Task: estimate the rev-vdW-DF2 result for the band of the O-H stretch of OH bonded to two Hf (the 2nd highest in wavenumber of 3 such; 2 modes per cell) on a-HfO2 with 6.7 surface OH sites per nm² (1.2 nm² supercell) (remark: such values missed their lab check in r2SCAN+rVV10; one small patch, and a learned potential made the glass).
Answer: harmonic wavenumber (intensity-weighted mean) 3685 cm-1

Q: What does r2SCAN ΔSCF on r2SCAN+rVV10 geometries give for a Cl atom (in Cl2Ge; bonded to Ge, and to Ru of the surface) of reacted GeCl4 (split into Cl2Ge (on O and Ru) and 2 × Cl (on Ru)) on O(2×2)/Ru(0001) surface with hcp-site O at 1/4 ML coverage (adsorbed at a surface density of 0.99 × 10¹⁴ per cm²) (remark: its lab check passed, but had no case like this; other products may be lower)?
A: The core-level Cl 2p3/2 binding energy (from the Fermi level, calibrated to one measured line) is 198.17 eV.

Q: What does transition-state theory on HSE06-D3(BJ)//r2SCAN+rVV10 give for (1-ethyl-1,4-cyclohexadiene)(ethylbenzene)ruthenium adsorbed on a full inhibitor layer of butylphosphonic acid (bound by BuPO3H2 + OH* → PC4H10O3* + H2O; 3.4 per nm²), less one molecule per cell, on amorphous SiO2 with 4.1 OH per nm² (1.45 nm² cell) (remark: not checked against measurements; one patch of a glass that a learned potential made; the slab has a lower form; with estimated vibrations)?
A: The Arrhenius activation energy of molecular desorption (250 °C) is 0.96 eV, the log10 of the rate constant of molecular desorption in s⁻¹ (150 °C) is 7.6, the log10 of the rate constant of molecular desorption in s⁻¹ (250 °C) is 9.8 and the log10 of the rate constant of molecular desorption in s⁻¹ (350 °C) is 11.3.

Task: estimate the HSE06-D3(BJ)//r2SCAN+rVV10 result for the etch step (*Ge)(*Si)(*SiCl)GeCl + HCl(g) → (*Ge)(*SiCl)GeCl2 + *SiH (HCl breaking the Ge-Si back bond) on Si0.5Ge0.5(100)-2×1 with one Cl saturating the dangling bond of each dimer atom (at the Ge that starts bonded to Cl at 2.16, Si at 2.41, Si at 2.47 and Ge at 2.44 Å, whose 2.41 Å bond breaks, 1.22 nm² cell) (remark: not checked against measurements; one random arrangement of the alloy; other bonds change too; the product probably lies well above its usual form).
Answer: reaction energy (from the separated reactants to the product) 0.90 eV